Computed values

## AlTaWO7 (P21/c)
r2SCAN+rVV10 results
calculated energy gap: 2.8 eV

## F6 Sr1 Ti1 (P2/c)
r²SCAN results
calculated energy gap: 5.2 eV

## Pt1 Sn1 Te1 (Pca21)
HSE06 with spin-orbit coupling results
calculated energy gap: 0.2 eV

## Ag1 F1 N1 O4 Rb3 (P-6)
HSE results
calculated energy gap: 2.0 eV

## Cs1 Li3 S4 Ti1 (P21/m)
HSEsol results
calculated energy gap: 3.4 eV

## Cs2 Hg1 Te1 (Fm-3m)
HSE results
calculated energy gap: 2.4 eV

## Cu1 Mn1 Rb1 Se2 (I-4m2)
HSE results
calculated energy gap: 2.5 eV

## Bi2 Co1 Cu1 O6 (P21/c)
HSE06+D3 results
calculated energy gap: 1.7 eV

## Fe4Al2O9 (P-3c1)
HSE results
calculated energy gap: 3.2 eV

## zincblende MnO
r2SCAN+U results
calculated energy gap: 0.9 eV
experiment: MnO (manganosite, Fm-3m): band gap = 3.6 eV

## Zr2SiN4 (I41/amd)
r²SCAN results
calculated energy gap: 0.2 eV

## N2 Sr1 (Pa-3)
r²SCAN results
calculated energy gap: 1.2 eV